When Hf2ZnSbAs2 (P-4m2, No. 115) is calculated with LDA, the shear elastic modulus is 56 GPa and the Young's modulus (Y) is 146 GPa. When Ag2MnTeO6 (Imma, No. 74) is calculated with r2SCAN+U+rVV10, the shear elastic modulus is 79 GPa and the Young's modulus (Y) is 202 GPa. We ran r²SCAN on InBO3 (R32, No. 155) and found that its shear elastic modulus is 54 GPa and its Young's modulus (Y) is 147 GPa. We ran r2SCAN+rVV10 on LiBa2BiTe (P6_3/mmc, No. 194) and found that its shear elastic modulus is 21 GPa and its Young's modulus (Y) is 52 GPa. We ran r2SCAN+U+rVV10 on LiTiV2F15 (R3c, No. 161) and found that its shear elastic modulus is 20 GPa and its Young's modulus (Y) is 47 GPa. When Rh3In5Te2 (I-43m, No. 217) is calculated with PBEsol, the shear elastic modulus is 44 GPa and the Young's modulus (Y) is 116 GPa. When Ge3Si5 (Pmma) is calculated with r2SCAN+rVV10, the shear elastic modulus is 64 GPa and the Young's modulus (Y) is 154 GPa. When V16N17 (P1, No. 1) is calculated with r²SCAN, the shear elastic modulus is 234 GPa and the Young's modulus (Y) is 567 GPa.